Simulation summary

r2SCAN+rVV10 gives the ligand transfer F* + Si(CH3)3(OCH3) → OCH3* + SiF(CH3)3, which hands OCH3 to a top Si atom (originally bonded to 3 O and 1 F) on α-cristobalite SiO2(101) with 4.9 F atoms per nm² (1.63 nm² cell) a zero-point correction to the activation barrier (from the adsorbed state) of -0.02 eV, a zero-point correction to the transition-state energy (relative to the separated reactants) of -0.02 eV, a zero-point correction to the adsorption energy before reaction of 0 eV and a zero-point correction to the reaction energy (from the separated reactants to the separated products) of 0.00 eV.

r2SCAN+rVV10 gives the etch step (*N)2(*NH)Si(CF3) + HF(g) → (*N)2(*NH)SiF + CHF3(g) (HF replacing CF3) on β-Si3N4(0001) with NH2 and NH coverages of 6.0 and 6.0 nm⁻² (1.50 nm² cell) a zero-point correction to the activation barrier (from the adsorbed state) of -0.09 eV, a zero-point correction to the transition-state energy (relative to the separated reactants) of -0.05 eV, a zero-point correction to the adsorption energy before reaction of 0.04 eV and a zero-point correction to the reaction energy (from the separated reactants to the separated products) of 0.13 eV.